Calculated properties

## rhombohedral Tl3PrTe4 [#166]
r²SCAN results
formation energy with respect to competing phases: 47 meV atom⁻¹
Fermi-level density of states: 0.28 per eV per atom

## Ce(CO3)F [P-62m]
r²SCAN results
formation energy with respect to competing phases: 22 meV atom⁻¹